Na2Tl2OBr2 (I4/mmm, no. 139) | r2SCAN+rVV10 | electron density of states mass 1.5 m_e | effective density of conduction states at 300 K 4.6e+19 per cm³ | distance to the next conduction band 0.12 eV | hole mass 4.7 m_e | hole density of states mass 7.6 m_e | effective density of valence states at 300 K 5.3e+20 per cm³
C12H26N6O8 (P-1, no. 2) | r2SCAN+rVV10 | electron density of states mass 3.0 m_e | effective density of conduction states at 300 K 1.3e+20 per cm³ | distance to the next conduction band 0.19 eV | hole mass 17 m_e | hole density of states mass 10 m_e | effective density of valence states at 300 K 8.3e+20 per cm³
Ba3LuIr2O9 (P63/mmc, no. 194) | r2SCAN | computed band gap 0.0 eV
Sc4SiTe (C2/c) | r2SCAN | volume 22 Å³/atom
Ba2SrBi2 (P4/mbm) | r2SCAN+rVV10 | sunlight absorbed by an opaque piece 65 % | daylight through a 10 nm film 38 % | width of hyperbolic range 0.00 eV | mean interband ε2 from 800 to 2500 nm 5.9
BaPbIn2Br6 (R3, no. 146) | r2SCAN+rVV10 | hole mass (in the ab plane) 1.7 m_e | hole mass (along c) 2.3 m_e
Sc4CCl6 (Pbam) | r2SCAN | interband ε2 (0.5 eV) 3.9 | interband ε2 (0.75 eV) 1.7 | interband ε2 (1 eV) 0.94 | interband ε2 (1.25 eV) 0.44 | interband ε2 (1.5 eV) 0.42 | interband ε2 (2 eV) 5.8
TlAg(SO4)2 (C2/m, no. 12) | r2SCAN | electron mass (along b) 0.50 m_e | electron mass (at 15° from [10−1]) 0.88 m_e | electron mass (at 20° from [101]) 1.1 m_e
HfTiIr2 (Cmcm, no. 63) | r2SCAN | mean interband ε2 from 800 to 2500 nm 30
NbAl (Cmmm, no. 65) | r2SCAN | wavelength (dip in reflectance) 440 nm | reflectance (dip in reflectance) 45 %
K4CoMo4O15 (P-1, no. 2) | r2SCAN+U | elastic constant (C45) 1.3 GPa | elastic constant (C46) -1.6 GPa | elastic constant (C56) -0.1 GPa
Ba2OsOF6 (Cc, no. 9) | r2SCAN shifted to the HSE06 gap | refractive index at 589 nm (perpendicular to the bc plane) 1.64 | refractive index at 589 nm (along b) 1.65 | refractive index at 589 nm (along c) 4.43